Crystal, Space group, System, observed, Theory, Remark, Result
As4GeRb2Zn3, "C222, No. 21", -, -, "a learned potential, on slabs that it relaxed and DFT didn't", -, "area-weighted surface energy of the Wulff shape (MLIP-relaxed slabs, no DFT relaxation) 0.45 J/m^2; relative area of the predominant {hkl} family on the equilibrium crystal shape (ECS), from MLIP-optimized slabs without DFT reoptimization 67 %; Wulff shape flatness (MLIP-relaxed slabs, no DFT relaxation) 1.531; elongation of the equilibrium crystal shape from slabs relaxed with a machine-learned potential rather than DFT 1.02; sphericity Ψ of the Wulff construction from slabs optimized with a machine-learned interatomic potential and not with DFT 0.89"
WIr11, P-3m1, (0001) surface, -, r2SCAN, -, E_vac − E_F 5.4 eV
ordered In0.5Ga1.5O3, "Cm, No. 8", -, -, r2SCAN, -, r2SCAN electronic dielectric constant 3.88
MgHg4Se5, I-4m2, -, -, r²SCAN+rVV10, -, total magnetic moment per atom 0.0 μ_B/atom
RuSb32Sn16Zn15, "P-4, No. 81", -, -, PBEsol, -, calculated electronic band gap 0.0 eV
Bi7O18Ta3, "P1, No. 1", -, -, r2SCAN, -, separation between the STH level and the top of the valence band 1.33 eV; E_ST(h⁺) 0.54 eV
SnTe3O8, Ia-3, -, "formation enthalpy = -1642 kJ/mol (cubic, 298 K, transpiration and drop calorimetry)", r2SCAN, -, formation energy -1.3 eV atom⁻¹
AuGeY2, "Amm2, No. 38", -, -, r2SCAN, -, highest Γ-point phonon frequency without LO–TO splitting 179 1/cm
ZrGe2O6, P-31m, -, -, LDA, -, incompressibility 239 GPa
gamma-lead orthovanadate, -, without spin polarization, -, r²SCAN+U, -, theoretical density 7.48 g/cm³
BeO3Zn2, "Cmc21, No. 36", (100) facet, -, r²SCAN+rVV10, from the mean of two faces 0.3 eV apart; about 0.6 eV less on a face of like energy, ionisation energy I at the semilocal level 6.80 eV; χ (semilocal DFT) 4.17 eV
GaHfPt, "P-62c, No. 190", -, -, "a learned potential, on slabs that it relaxed and DFT didn't", -, "area-weighted surface energy of the Wulff shape (MLIP-relaxed slabs, no DFT relaxation) 2.20 J/m^2; relative area of the predominant {hkl} family on the equilibrium crystal shape (ECS), from MLIP-optimized slabs without DFT reoptimization 45 %; Wulff shape flatness (MLIP-relaxed slabs, no DFT relaxation) 1.12; elongation of the equilibrium crystal shape from slabs relaxed with a machine-learned potential rather than DFT 1; sphericity Ψ of the Wulff construction from slabs optimized with a machine-learned interatomic potential and not with DFT 0.97"